Calculated properties

We ran a mean-field microkinetic model on rev-vdW-DF2 (worse than guessing on published processes) on thermal-mode ALD of NiAl, step 1 Ni(CH2CHCH2)2, step 2 Al(CH3)3, step 3 H2, on the Al-terminated NiAl(100) growth surface (doses: 10 Pa for 2 s then 100 Pa for 10 s then 100 Pa for 10 s, with 5 s purges) (remark: this model missed its lab check; growth from the precursor alone may be false; the model has no sink for the precursor's carbon, so any that stays limits growth; no growth of NiAl, with solid C favoured; that may be false, as this functional puts deposition too far uphill) and found that its net Al growth per cycle (100 °C) is 0.00 atoms/nm², its net Ni growth per cycle (100 °C) is 0.00 atoms/nm², its net Al growth per cycle (300 °C) is 0.031 atoms/nm² and its net Ni growth per cycle (300 °C) is 0.00 atoms/nm². We ran a mean-field microkinetic model on rev-vdW-DF2 (worse than guessing on published processes) on thermal ALD of ZrAl3 on Al-terminated D023-ZrAl3(110) from ZrCpCl3, then Al(CH3)3 (doses: 10 Pa for 2 s then 100 Pa for 10 s, with 5 s purges) (remark: this model missed its lab check; the model has no sink for the precursor's carbon, so any that stays limits growth; no growth of ZrAl3, with solid C favoured; that may be false, as this functional puts deposition too far uphill) and found that its net Al growth per cycle (200 °C) is 0.00 atoms/nm² and its net Zr growth per cycle (200 °C) is 0.00 atoms/nm². We ran a mean-field microkinetic model on rev-vdW-DF2 (worse than guessing on published processes) on thermal ALD of Ni2Al3 on Al-terminated Ni2Al3(10-11) from Ni(dmap)2, then AlH3(N(CH3)3) (doses: 10 Pa for 2 s then 100 Pa for 10 s, with 5 s purges, dmap: 1-dimethylamino-2-propoxide) (remark: this model missed its lab check; growth from the precursor alone may be false; the precursor already loosens a ligand as it lands; the model has no sink for the precursor's carbon, so any that stays limits growth; saturation is unsure, as dense layers rebuild the surface; by-products leave only because the model's crowding weakens their binding; the cycles deposit an excess of the co-reactant's metal, off the film's composition, with solid Al2O3 favoured; the co-reactant alone keeps depositing its own metal) and found that its net Al growth per cycle (400 °C) is 1.1e+07 atoms/nm² and its net Ni growth per cycle (400 °C) is 1.9 atoms/nm². We ran a mean-field microkinetic model on r2SCAN+rVV10//rev-vdW-DF2 (worse than guessing on published processes) on thermal ALD of RuAl on Al/Ru-terminated RuAl(110) from RuCl4, then Al(C2H5)3 (doses: 10 Pa for 2 s then 100 Pa for 10 s, with 5 s purges) (remark: this model missed its lab check; growth from the precursor alone may be false; the precursor may be bound too weakly, as this method favours another spin; the slab's lower magnetic state isn't used; self-limited growth, off the film's composition, with solid C favoured; the amount may depend on the film's assumed reach) and found that its net Al growth per cycle (300 °C) is 48 atoms/nm² and its net Ru growth per cycle (300 °C) is 22 atoms/nm².